DFT results

Task: estimate the r²SCAN result for the (114) surface of ordered Ge₀.₇₅Si₀.₂₅ (space group I4̄2d) (remark: may be polar).
Answer: surface energy 1.26 J/m²

Task: estimate the r²SCAN result for the (210) surface of Ti2Nb2O9 (space group Pmmn) (remark: may be polar).
Answer: surface energy 0.85 J/m²

Task: estimate the r²SCAN result for the (010) surface of BiRu2O7 (space group I212121) (remark: perhaps lowered by a distortion).
Answer: surface energy 0.39 J/m²

Task: estimate the r²SCAN result for the (010) surface of LaBiO2S (space group Cmcm).
Answer: surface energy 0.85 J/m²

Q: What does r²SCAN give for the (100) surface of Sc₃S₄ (space group I4/mmm)?
A: The surface energy is 0.52 J/m².

Q: What does r²SCAN give for the (01-12) surface of KNa3Li4(O2)4 (space group P-3m1) (remark: may be polar)?
A: The surface energy is 0.73 J/m².

Q: What does r2SCAN+rVV10 give for the (001) surface of HfSnS₃ (space group Pnma)?
A: The surface energy is 0.23 J/m².

Q: What does r2SCAN+rVV10 give for the (001) surface of BaSnO₂S (space group P4/mmm) (remark: perhaps lowered by a distortion)?
A: The surface energy is 0.53 J/m².

Q: What does r2SCAN+rVV10 give for the (210) surface of Sr2GaGeO6 (space group Fm-3m)?
A: The surface energy is 1.23 J/m².

Task: estimate the r2SCAN+rVV10 result for the (101̄7) surface of Ba₅PrCoHf₅O₁₈ (space group R3) (nonmagnetic calculation).
Answer: surface energy 1.39 J/m²

Q: What does r²SCAN give for the (110) surface of SrLaNi₂O₆ (space group Fm3̄m)?
A: The surface energy is 1.28 J/m².

Task: estimate the r²SCAN result for the (102) surface of MgGa2SnN4 (space group I-42m).
Answer: surface energy 1.88 J/m²

Task: estimate the r2SCAN+rVV10 result for the (100) surface of YRhTe (space group F4̄3m).
Answer: surface energy 1.26 J/m²

Task: estimate the r²SCAN result for the (010) surface of Ca₂PdO₄ (space group Pbam).
Answer: surface energy 1.37 J/m²

Task: estimate the r²SCAN result for the (012) surface of Ta₁₀Ga₅GeC₂ (space group Pmma).
Answer: surface energy 2.46 J/m²

Task: estimate the r²SCAN result for the (110) surface of CaBi2O4 (space group C2/c).
Answer: surface energy 0.31 J/m²

Task: estimate the r²SCAN result for the (0001) surface of AcPtSb (space group P6₃/mmc).
Answer: surface energy 1.15 J/m²

Task: estimate the r²SCAN result for the (001) surface of KHg₂AlTe₄ (space group I222).
Answer: surface energy 0.12 J/m²

Task: estimate the r2SCAN+rVV10 result for the (2̄21) surface of KPOF₅ (space group P1̄) (remark: perhaps lowered by a distortion).
Answer: surface energy 0.21 J/m²

Task: estimate the GGA-PBEsol result for the (112̄2) surface of Be₇SnTe₈ (space group P3m1) (remark: may be polar).
Answer: surface energy 0.51 J/m²

Task: estimate the r²SCAN result for the (111) surface of Sr₂Pb (space group Pnma).
Answer: surface energy 0.58 J/m²

Task: estimate the r²SCAN result for the (010) surface of Pt₅Si₃ (space group Pbam).
Answer: surface energy 1.20 J/m²

Task: estimate the r²SCAN result for the (151) surface of YCuGaSi (space group Cmcm).
Answer: surface energy 1.46 J/m²

Task: estimate the r²SCAN result for the (112) surface of Mg₅Tl₂Ga (space group I4/mcm).
Answer: surface energy 0.61 J/m²

Q: What does r2SCAN+rVV10 give for the (01-11) surface of TiTa2 (space group P-3m1)?
A: The surface energy is 2.60 J/m².

Task: estimate the r2SCAN+rVV10 result for the (130) surface of Cs2OTe2 (space group Cc).
Answer: surface energy 0.22 J/m²

Task: estimate the r²SCAN result for the (011̄3) surface of NaYCd₂S₄ (space group P3̄m1).
Answer: surface energy 0.57 J/m²

Q: What does GGA-PBEsol give for the (001) surface of La₂Si₂N₄S (space group P2₁) (remark: may be polar)?
A: The surface energy is 1.74 J/m².

Q: What does r2SCAN+rVV10 give for the (011) surface of (B₃P₄H₁₆)(BF₄) (space group P1)?
A: The surface energy is 0.18 J/m².

Task: estimate the r²SCAN result for the (001) surface of ZrTi3N3 (space group C2/m).
Answer: surface energy 2.16 J/m²

Task: estimate the r²SCAN result for the (102) surface of Pd₄S (space group P4̄2₁c).
Answer: surface energy 1.21 J/m²

Task: estimate the r²SCAN result for the (101̄0) surface of KTaSb₂O₆ (space group P3̄m1).
Answer: surface energy 0.22 J/m²